DFT results

TiTa5C3 (space group R3), neutral Ti vacancy, 36-atom cell by TM → density of states N(E) averaged over approximately E$_F$ ± 0.4 eV 0.500 states/eV per atom
Sb$_{12}$P$_2$Se$_{14}$Te$_7$ (space group P1, #1), middle dopant pair by HSE06+D3(BJ) (remark: doubtful: it includes the strain energy of another functional's geometry) → energy of the pair relative to the two isolated defects 0.027 eV
FeSi$_2$ (space group Cmce, #64) by HSE06 → E$_{form}$ -0.08 eV/atom [lab value: formation enthalpy = -81.17 kJ/mol, or -0.2804 eV/atom (beta-lebanite)]
ordered AgInTe$_{1.5}$Se$_{0.5}$ (space group Pc, #7) by r²SCAN → reciprocal of the direction-averaged inverse hole effective mass 0.216 m0, mixing energy relative to AgInSe$_2$ and AgInTe$_2$ in the Pna21 structure 3.998 meV/atom
ScIn2Al2N5 (space group Imm2), B substituting for Al, 1 in 10 by PBEsol (remark: doubtful: the cell isn't fully relaxed) → substitution energy 2.38 eV
KNa$_2$NiO$_2$ (space group I4/mmm, #139) by r²SCAN-L → magnetization M 0.17 μB/atom
Pt$_3$Te$_2$ (space group R32, #155), (10-11) surface plane, 14.1 Å thick by r²SCAN+SOC (remark: doubtful: it includes the strain energy of another functional's geometry) → surface energy 0.61 J m-2
Fe$_2$Ir$_5$Rh$_5$ (space group P-1, #2) by PBEsol (remark: not the ground state) → lattice parameter a 4.612 Å, lattice parameter b 4.614 Å, unit-cell parameter c 8.838 Å
Y$_3$TiGa$_{12}$ (space group P4/mmm, #123), neutral Ga-site vacancy (V$_{Ga}$) (site 2 of 5), 32-atom simulation cell by r²SCAN+D3(BJ) → density of states N(E) averaged over approximately E$_F$ ± 0.4 eV 0.357 states/eV per atom
Bi2Te3-type In2Te3 (space group R-3m), Si substituting for Te (6-fold site), 1 in 21 by HSE06+D3(BJ) → density of states N(E) averaged over approximately E$_F$ ± 0.4 eV 0.319 states/eV per atom
LaTi2Zn9 (space group R-3m) by r²SCAN+rVV10 → density of states N(E) averaged over approximately E$_F$ ± 0.4 eV 0.391 states/eV per atom, spin polarization near E$_F$ -9.07 %, maximum site-projected spin moment 1.220 Bohr magnetons
Ba$_5$Al$_5$Si (space group P-6m2, #187), neutral Al-site vacancy (V$_{Al}$) (3-fold site), 44-atom simulation cell by HSE06 (remark: doubtful) → density of states N(E) averaged over approximately E$_F$ ± 0.4 eV 0.326 states/eV per atom